Crystal  Symmetry  System  Functional  Remark  Result
LaAgOS  P4/nmm  neutral silver antisite on the sulfur site, 32-atom supercell, elemental reference states  PW91  doubtful: it includes the strain energy of another functional's geometry  formation enthalpy 3.43 eV
BaZnF4 (010)  Cmc21  film thickness 7.3 Å  r2SCAN+D3(BJ)-ATM  -  specific surface energy 0.41 J/m^2
InGa3Te2SeS  Cm  -  r2SCAN+D3(BJ)  -  average distance from In to its 4 nearest neighbors 2.715 Å; average distance from Ga to its 4 nearest neighbors 2.522 Å
Al3Nb3N8  Pm  -  rev-vdW-DF2  -  V/N 13.5 Å³ per atom
Cs2O (11-20)  R-3m  film thickness 4.3 Å  PBE+D3(BJ)  -  valence band maximum below the vacuum level 2.10 eV
Ga2Al3P5 (010)  Cm  film thickness 7.7 Å  DFT (r2SCAN)  -  EA 4.20 eV
Hf7ZrC8  C2/m  N substituting for C (site 3 of 5), 6.25% N  DFT (PBE)  -  DOS within ~0.4 eV of E_F 0.141 states/eV per atom
BaScO2I  Cmcm  neutral Ba vacancy, 30-atom cell, from the pure elements  DFT (PBE)  doubtful: it includes the strain energy of another functional's geometry  formation enthalpy 8.27 eV